Simulation summary

[r2SCAN] iridium(IV) oxide (P4₂/mnm, no. 136), interstitial P (Pᵢ), most stable site, P next to 3 O, host Ir displaced off the lattice sites: Bader charge of P = 2.99 e, Bader volume of P = 4.6 Å³
[r²SCAN on r²SCAN+rVV10 geometries] clean InP(110), surface P atom (bonded to 2 F and N of the adsorbate; 0.8 Å above the adsorbate-free surface's top heavy atom) beside reacted NF3 (split into N (on In and P), 2 × F (on P) and F (on In)), coverage 0.68 per nm² (remark: other products may be lower): Bader charge of P (ground state) = 2.25 e, Bader charge of P (with the core hole, counting its charge) = 2.04 e